First-principles data

ωB97M-V//ωB97X-D3(BJ) predicts that the gas-phase dissociative ionization e⁻ + SiF2(NHtBu) → SiF2⁺ + NHtBu + 2 e⁻ (remark: not checked against measurements) has a thermochemical threshold energy at 0 K of 12.95 eV.
DFT (r2SCAN) gives an O vacancy holding one H in amorphous In-Ga-Zn oxide (In:Ga:Zn = 5:1:6) (charge 0, with H bonded to In at 1.78 Å, and 2.45 Å from the nearest O) (remark: a learned potential made the glass) a Bader charge of H of -0.39 e.
rev-vdW-DF2 predicts that the reaction Mo(C6H6)(CO)3(g) + 3 N2O(g) → Mo(s) + C6H6(g) + 3 CO2(g) + 3 N2(g) (remark: this method missed its lab check, putting depositions too far uphill) has an electronic reaction energy of -8.08 eV, a reaction free energy with each gas at 1 bar (200 °C) of -10.09 eV, a reaction free energy with each gas at 1 bar (300 °C) of -10.48 eV and a reaction free energy with each gas at 1 bar (400 °C) of -10.87 eV.
DFT (LDA) gives HfO$_2$ (tetragonal, P42/nmc) with [Al] = 12.5% of cation sites, compensating [V_O] = 3.12% of O sites and the dopants filling consecutive cation planes normal to the FE-phase b axis one by one (fully relaxed Hf$_{28}$Al$_4$O$_{62}$ supercell) (remark: not checked against measurements) a shortest edge of the pseudocubic cell of 4.962 Å, a middle edge of the pseudocubic cell of 5.001 Å and a longest edge of the pseudocubic cell of 5.053 Å.
harmonic transition-state theory on r2SCAN+rVV10//rev-vdW-DF2 gives *CH$_3$CO → *CH$_3$C + *O over Pt(111) (remark: the same calculation in rev-vdW-DF2 missed its lab check on barriers) a log10 of the forward rate constant in s⁻¹ (200 °C) of -9.1, a log10 of the forward rate constant in s⁻¹ (300 °C) of -5.3, a log10 of the forward rate constant in s⁻¹ (400 °C) of -2.7 and a log10 of the backward rate constant in s⁻¹ (300 °C, per site at unit coverages) of -3.5.
r2SCAN+rVV10 gives a bilayer of α-In2Se3 (fourfold side down) on α-In2Se3 (fourfold side up) with its upper layer shifted 5/12 of the cell's long diagonal from AcBbA AbBcA stacking (at +4% biaxial strain, sites lettered from the bottom, anions in capitals, AcBbA BcCaB is at 1/3) (remark: not checked against measurements) an energy relative to AcBbA BcCaB stacking of 13.80 meV per unit cell, an interlayer spacing between the facing atomic planes of 3.100 Å and an electrostatic potential step (vacuum above minus below) of 21.0 mV.
DFT (r2SCAN) gives an extra Cu atom in organosilicate low-k glass (SiCOH) with one methyl group bonded to each Si (in the +1 charge state, mean over the most stable site of each cell) (remark: this method missed its lab check; the glass is a bond-switching model) a distance from Cu to its nearest atom of 1.91 Å.
ωB97M-V/SMD//B3LYP-D4 gives the aqueous cleavage of the Si-O bond of Si((CH2)3NH2)(OH)2-OSiH3 (a cluster model of a low-k film or a silane's monolayer) by OH⁻ (3 further explicit waters, etchant at 1 mol/L, associative path) (remark: this method missed its lab check; the change with temperature is unreliable) a Gibbs energy barrier at 80 °C (largest rise from the reactants or any minimum reached first) of 65.1 kJ/mol and a log10 of the Eyring rate per bond in s⁻¹ (80 °C, 1 mol/L of etchant) of 3.2.
HSE06 on r2SCAN geometries gives an O atom (bonded to 3 In; 3.59 Å from the defect) at an O vacancy (charge +2; the missing O was bonded to 2 In, 1 Ga and 1 Zn; nearest metals In at 2.3 Å, In at 2.3 Å, Zn at 2.5 Å, Ga at 2.9 Å and Ga at 3.2 Å) in InGaZnO$_4$ in the amorphous phase (remark: such values missed their lab check; a learned potential made the glass) a quadrupole coupling C_Q of ¹⁷O of 5.55 MHz.
harmonic transition-state theory on rev-vdW-DF2 gives *SiBr$_2$CH$_3$ → *SiBrCH$_3$ + *Br over W(110) (remark: this method missed its lab check on barriers; further bonds break past the saddle) a log10 of the forward rate constant in s⁻¹ (200 °C) of -5.4, a log10 of the forward rate constant in s⁻¹ (300 °C) of -2.1 and a log10 of the forward rate constant in s⁻¹ (400 °C) of 0.3.
r2SCAN+rVV10 predicts that a freestanding Hf$_{0.5}$Zr$_{0.5}$O$_2$ membrane with ($\bar{1}$11) faces and 5 cation layers, derived from the monoclinic P21/c polymorph (alternating Hf and Zr planes, 4 O adsorbed as peroxide on each surface per 44 Å² cell) (remark: not checked against measurements) has a mean bond length of peroxide O bound to 2 cations (at the face with the lower vacuum level) of 2.17 Å, a mean Bader charge of peroxide O bound to 2 cations (at the face with the lower vacuum level) of -0.64 e, a mean bond length of peroxide O bound to 3 cations (at the face with the lower vacuum level) of 2.22 Å and a mean Bader charge of peroxide O bound to 3 cations (at the face with the lower vacuum level) of -0.73 e.
r2SCAN+rVV10 gives GaN (wurtzite), Mg content 25% and Zr content 25% of cation sites (zero external stress, random alloy modelled by one Ga$_{24}$Mg$_{12}$Zr$_{12}$N$_{48}$ SQS) (remark: the same calculation in HSE06 missed its lab check) a calculated band gap (counting any defect levels) of 2.2 eV.